{"formula": "CdLi2SiS2Se2", "sg": "Fmm2, No. 42", "xc": "LDA", "effective mass of electrons [m_e]": 0.22}
{"formula": "NiHfSi2", "sg": "Pmn21, No. 31", "xc": "SevenNet-0 (machine-learned potential)", "cell volume per atom [Å^3/atom]": 14.1}
{"formula": "ordered CaTe0.8Se0.2", "sg": "C2/m, No. 12", "xc": "r2SCAN", "mean Te-site bond distance (CN = 6) [Å]": 3.177}
{"formula": "RuMnCaGe2", "sg": "I-4m2, No. 119", "case": "↑↑↓ spin order", "xc": "AM05", "N(E) within ~0.4 eV of E_F [states/eV per atom]": 0.677, "electron spin polarization in an energy window around E_F [%]": -3.61, "maximum local spin moment [μB]": 2.644, "energy difference ΔE with respect to the FM-initialised solution [meV per Mn atom]": 140.6}
{"formula": "MgAgAs-type SnNiHf", "xc": "HSE06", "calculated minimum direct energy gap [eV]": 1.478}
{"formula": "Ga3CuAs2Se2", "sg": "P-4m2, No. 115", "xc": "r²SCAN0", "calculated minimum direct energy gap [eV]": 1.947}
{"formula": "CdCaOS", "sg": "P63mc, No. 186", "case": "under uniaxial strain of +0.5% in the [0001] direction", "xc": "r2SCAN", "effective mass of electrons [m_e]": 0.29}
{"formula": "Pt2NbSSe5", "sg": "P3m1, No. 156", "case": "P = 3 GPa", "xc": "PBEsol+DMFT", "calculated E_gap [eV]": 0.00}